First-principles data

| formula | symmetry | method | result |
|---|---|---|---|
| ordered Sr₁.₂₅Ca₀.₇₅MnFeO₆ | Cm | r2SCAN+U | energy of formation -2.36 eV/atom |
| K2CeYSe4 | P2/m | r2SCAN+rVV10 | distance to the next valence band of its spin 1.50 eV; distance to the valence top of the other spin 1.51 eV |
| Gd₅O₄(TeO₃)₂Br₃ | C2/m | HSE06 | theoretical band gap 4.59 eV |
| Y₃Co₄Si₄ | I4̄3m | r2SCAN | states at the Fermi level per eV per atom of its element (Y 4d) 0.42; states at the Fermi level per eV per atom of its element (Co 3d) 0.47; states at the Fermi level per eV per atom of its element (Si 3p) 0.20 |